Calculated properties

formula  symmetry  system  method  remark  result
Si–Si bond scission by NH₂O⁻ in water for the silicon model cluster SiH(SiH₃)F–SiH₃  -  3 additional explicit water molecules, 1 M etchant, associative mechanism  r2SCAN-D4/SMD//B3LYP-D4  this method missed its lab check  Gibbs energy barrier at 25 °C (largest rise from the reactants or any minimum reached first) 58.8 kJ/mol; log10 of the Eyring rate per bond in s⁻¹ (25 °C, 1 mol/L of etchant) 2.5
4H-SiC(0001), with one H on each top Si atom  -  etch step (*C)3SiH + Cl(g) → (*C)3Si• + HCl(g) (Cl• taking H), 0.98 nm² cell  HSE06-D3(BJ)//r2SCAN+rVV10  on the hexagonally stacked one of this polytype's two terraces  calculated gap of the thin slab with its surface states (before the step) 3.44 eV; highest occupied level of the slab (before the step, relative to vacuum) -6.51 eV; lowest unoccupied level of the slab (before the step, relative to vacuum) -3.07 eV; calculated gap of the thin slab with its surface states (after the step, with any gaseous product gone) 2.21 eV; highest occupied level of the slab (after the step, with any gaseous product gone, relative to vacuum) -5.64 eV; lowest unoccupied level of the slab (after the step, with any gaseous product gone, relative to vacuum) -3.43 eV
RuSi  Pm-3m, cubic  diffusion of interstitial He  RPBE on rescaled r2SCAN geometries  not checked against measurements; the barrier differs much at the rougher settings that chose the path  migration barrier for diffusion in three dimensions (without zero-point energy) 0.42 eV; migration barrier for diffusion in three dimensions (with zero-point energy from r2SCAN) 0.36 eV
added hydrogen atom in amorphous Ta₇₅Si₂₅  -  averaged over cells, excluding ZPE  RPBE on rescaled r2SCAN geometries  the same calculation in r2SCAN missed its lab check on diffusion barriers; for H in metallic glasses such barriers are mostly above the measured ones; a learned potential made the glass  activation energy of permeation (per atom, from H2 gas) 0.26 eV; activation energy of diffusion 0.55 eV
amorphous mixed oxide of indium, gallium and zinc in the atomic proportions 5:1:3  -  In atom (with a share of the trapped electrons; neighbours O at 2.15, 2.16, 2.35 and 2.35 Å; nearest metal Zn at 2.96 Å; 1.63 Å from the defect) at an O vacancy with one H 3.8 Å away (charge -1; as H on metal; the missing O was bonded to 1 Ga and 2 Zn; the metals nearest to the vacant site are In at 1.6 Å, In at 1.8 Å, Zn at 1.9 Å, Zn at 3.5 Å and In at 3.6 Å)  r2SCAN ΔSCF  not checked against measurements; a learned potential made the glass; it may ionize in a larger cell; metals trap two of the electrons, and in HSE06 such forms are almost never as stable as charge +1; without the cell's charged background, about 0.2 eV higher per unit of positive charge  core-level In 3d binding-energy shift (relative to its element's mean in the defect-free film) -0.41 eV
a-Ga-Zn-O (cation ratio Ga:Zn = 5:1)  -  Ga atom (with a share of the trapped electrons; neighbours O at 1.88, 1.91 and 1.94 Å; nearest metal Ga at 2.76 Å; 1.49 Å from the defect) at an O vacancy with one H 2.4 Å away (charge -1; as H on metal; the missing O was bonded to 3 Ga; the metals nearest to the vacant site are Ga at 1.5 Å, Ga at 1.7 Å, Ga at 2.1 Å, Ga at 3.1 Å and Zn at 3.4 Å)  HSE06 on r2SCAN geometries  such values missed their lab check; a learned potential made the glass; metals trap two of the electrons  quadrupole coupling C_Q of ⁷¹Ga -16.6 MHz; field-gradient asymmetry η 0.85
ferroelectric orthorhombic HfO₂  -  Zr dopant on a Hf site paired with an Y dopant on a Hf site (ZrHf–YHf), charge +1, spin 1, about C1 symmetry, nucleus: Zr with 7 O at 2.03 to 2.26 Å, part of the defect, 4.37 Å from the atom with the most spin  r2SCAN on HSE06 geometries  the isotropic part is numerically unsure by about 3 MHz; the electron may be partly the host's own; the isotropic part lacks core polarization; in a test radical the isotropic part was over 25% off the all-electron value  isotropic ⁹¹Zr hyperfine coupling a -0.04 MHz
CaF₂(111) slab  -  reaction CaI* + F* + SiI4(g) → CaI2* + SiFI3(g) at a top Ca atom (originally bonded to 7 F), lateral cell area of 1.52 nm²  ωB97M-V//r2SCAN+rVV10  not checked against measurements; a state may be metastable  reaction energy of the ligand's uptake -0.60 eV
amorphous mixed oxide of indium, gallium and zinc in the atomic proportions 3:2:1  -  O atom (neighbours Ga at 1.80 Å (which has 4 O), Ga at 1.89 Å (3 O), Zn at 1.94 Å (4 O); 3.0 Å from the defect) at an O vacancy (charge 0; the missing O was bonded to 1 In, 1 Ga and 1 Zn; nearest metals Zn at 1.5 Å, Ga at 1.7 Å, In at 2.5 Å, In at 3.1 Å and Ga at 3.4 Å), 1 eV broadening applied, energy calibrant: measured ZnO peak  r2SCAN with a full core hole  not checked against measurements; a learned potential made the glass  peak cross-section of the O K-edge absorption (1st of 2 peaks) 1.01 Mb; peak cross-section of the O K-edge absorption (2nd of 2 peaks) 0.95 Mb
amorphous mixed oxide of indium, gallium and zinc in the atomic proportions 1:1:4  -  Zn atom (bonded to 4 O; 3.55 Å from the defect) at an O vacancy (charge +2; the missing O was bonded to 1 In and 3 Zn; nearest metals Zn at 1.8 Å, Zn at 2.0 Å, Zn at 2.2 Å, In at 2.4 Å and Ga at 3.5 Å)  r2SCAN  such values missed their lab check; a learned potential made the glass  quadrupole coupling C_Q of ⁶⁷Zn 17.1 MHz; field-gradient asymmetry η 0.76
Ru2Al3  I4/mmm  dissolved Ca, rich limits set by the pure elements or spontaneous vacancies, ignoring other compounds  r2SCAN  this method missed its lab check; this route is in doubt  equilibrium activation energy of diffusion by Al vacancies, from its most stable site (Ru-rich) 3.10 eV; equilibrium activation energy of diffusion by Al vacancies, from its most stable site (Al-rich) 5.65 eV
wet-chemical oxidation by H₂O₂ of the Si-C bond of SiF₃-CH₂SiH₃, a molecular cluster representing SiC or SiCO, in water  -  multistep oxidation in 1 M etchant with 3 extra explicit solvent waters  r2SCAN-D4/SMD//B3LYP-D4  this method missed its lab check  Gibbs energy barrier at 25 °C (largest rise from the reactants or any minimum reached first) 74.1 kJ/mol; log10 of the Eyring rate per bond in s⁻¹ (25 °C, 1 mol/L of etchant) -0.2
decomposition of surface-bound NH₃ to surface-bound NH₂ and H on Rh(111) with 3.0 coadsorbed PF₃ per nm²  -  simulation cell of 1.01 nm² in the surface plane  harmonic transition-state theory on rev-vdW-DF2  this method missed its lab check on clean surfaces' barriers; any barrier to entering the layer is left out  log10 of the reaction probability per collision from the gas (300 °C, if the layer doesn't block it) -3.9
non-crystalline MgSiO₃  -  one Kr atom, at one cell's bottleneck, in a ring of 4 Mg, 3 Si and 7 O atoms, centred 1.56 Å from the nearest atom of the undisturbed glass, closest contact Kr to O 2.58 Å  PBE0-D3(BJ) on r2SCAN+rVV10 geometries  not checked against measurements; a learned potential made the glass; bonds of the glass change; a lower path may be missing  barrier to permeation (highest point of the easiest path through the glass, relative to the free gas) 3.88 eV; barrier to diffusion (highest point of the easiest path through the glass, relative to the lowest site) 3.20 eV
AlN(0001), with three F for every four top Al atoms  -  recoil ejection of AlF from the surface, kick along the outward normal to the group AlF as a whole with ligands that it shared with its neighbours, which has 3 Al-N and 1 F-Al bonds to the surface and whose Al lies 1.81 Å below the highest atom, 1.00 nm² cell at 0 K  HSE06 on r2SCAN geometries  not checked against measurements  frozen-atom removal energy (to take neutral AlF far away with every atom frozen) 9.99 eV
tetragonal rutile SnO₂  -  N dopant on an O site (NO), N↑ − N↓ equivalent to 2 μB at q = +3 and 1 μB at q = +2  r2SCAN  it has rearranged away from the named sites; one charge is never the lowest (negative U); one charge would lose its carrier to a band; such barriers missed their lab check, and real ones can be far lower  classical capture barrier from the configuration-coordinate curves (hole capture at charge +2) 0.41 eV
a-Ga-Zn-O (cation ratio Ga:Zn = 2:1)  -  Ga atom (bonded to 4 O; 2.90 Å from the defect) at interstitial H (charge +1; as a hydroxyl; nearest metals Zn at 2.4 Å, Ga at 2.5 Å, Ga at 2.8 Å, Ga at 2.8 Å and Ga at 2.9 Å)  LAK on r2SCAN geometries  such values missed their lab check; a learned potential made the glass; includes a lasting rearrangement of the glass  quadrupole coupling C_Q of ⁷¹Ga 16.1 MHz
solid Zr(C11H23N2)(C5Me5)Cl2 (C11H23N2 has SMILES CCN=C([N-]C(C)(C)C)C(C)(C)C)  -  molecular crystal, space group P21/c, 8 formula units per primitive cell, an ordered model of a disordered crystal  rev-vdW-DF2  -  mean Zr-Cl bond length 2.449 Å; mean Zr-N bond length 2.225 Å; mean Zr-C bond length 2.554 Å; shortest intermolecular Cl-H contact 2.60 Å; shortest intermolecular C-H contact 2.57 Å; shortest intermolecular H-H contact 2.18 Å
MoP  P-6m2, hexagonal  interstitial Mg (Mgᵢ)  r2SCAN  not checked against measurements  solution energy (against bulk Mg) 5.83 eV
the aqueous oxidation of the Ge-Ge bond of GeH2(OH)-GeH3 (a cluster model of germanium) by H2O2 with NH3  -  3 further explicit waters, etchant at 1 mol/L, its parts already together, an alternative to the lowest path found, multistep oxidation  PBE0-D3(BJ)/SMD//B3LYP-D4  this method missed its lab check; ωB97M-V's barriers for Ge and SiGe are far above those from measured etch rates  Gibbs energy barrier at 25 °C (largest rise from the reactants or any minimum reached first) 99.7 kJ/mol
the reaction SiH3CH3* → CH3* + SiH3* on Si-terminated Mo3Si(110) precovered with 7.4 CH3 per nm²  -  1.35 nm² cell  optB88-vdW//rev-vdW-DF2  the same calculation in rev-vdW-DF2 missed its lab check on clean surfaces' barriers; the layer has a lower arrangement that the search missed; the layer rearranges into a higher form than its reference, and a lower one may exist  energy of the transition state relative to the gas-phase reactant 0.75 eV; energy of the transition state less that on the clean surface, both relative to the gas 1.08 eV
Tc-doped 2H-WS₂ (P63/mmc) with 4.17% of W sites substituted (7.7×10²⁰ cm⁻³)  -  bulk layered material, dopants in the neutral charge state, periodically repeated, pristine-host r2SCAN+rVV10 cell, C2v (mm2) point symmetry at the dopant site, without SOC  TASK on r2SCAN+rVV10 geometries  not checked against measurements; another form is close in energy, and other methods may prefer it  mean energy of the second-lowest minority-spin Tc d level in the conduction band (above the valence band edge) 2.23 eV; bottom of the second-lowest minority-spin Tc d level in the conduction band (above the valence band edge) 2.07 eV; top of the second-lowest minority-spin Tc d level in the conduction band (above the valence band edge) 2.43 eV; filling of the second-lowest minority-spin Tc d level in the conduction band 0.0 %; share on Tc of the second-lowest minority-spin Tc d level in the conduction band 35 %
non-polar orthorhombic (Pbcn) Hf0.75Zr0.25O2 with Al on 6.25% of the cation sites and compensating vacancies on 1.56% of the O sites  -  stress-free, one quasi-random Hf23Zr7Al2O63 cell  r2SCAN+rVV10  -  mean Bader charge of Al 2.60 e; mean Bader charge of Hf 2.73 e; mean Bader charge of Zr 2.69 e; mean Bader charge of O -1.38 e
amorphous Hf0.5Zr0.5O2 on amorphous SiO2  -  O atom (bonded to 1 Zr at 1.90 Å and 1 Hf at 1.96 Å with an angle of 155°; 3.6 Å from the defect's centre; 1.3 Å into the amorphous Hf0.5Zr0.5O2 from the interface) at an O vacancy (charge 0; 2.7 Å into the amorphous Hf0.5Zr0.5O2 from the interface) in a stack  r2SCAN ΔSCF on HSE06 geometries  atoms' shifts narrowly missed their lab check; one small model of the interface  core-level O 1s binding-energy shift (relative to the mean line inside the amorphous Hf0.5Zr0.5O2 without the defect) -0.20 eV